DFT results

PbTi2O6 (lead titanium oxide) (space group C2/m), Sb dopant on a Pb site (Sb_Pb), reservoirs: phases into which the host would decompose / r2SCAN with HSE06 band edges / formation energy with Fermi level at valence band top (charge +1) -1.05 eV
NbCo5Al4 intermetallic (space group P4/mmm) / r2SCAN + spin-orbit coupling / magnetic anisotropy constant 0.17 MJ/m³ / magnetic anisotropy energy 0.032 meV per magnetic atom
CaAuGa2 (space group Cmcm) / r2SCAN meta-GGA / field gradient Vzz (Au) -8.34 ×10²¹ V/m² / field gradient's asymmetry (Au) 0.43
amorphous TiO2 on SiGe / r2SCAN meta-GGA (remark: a learned potential made the glass; this method failed its lab check) / insulator density 3.211 g/cm³ / insulator's optical permittivity 4.547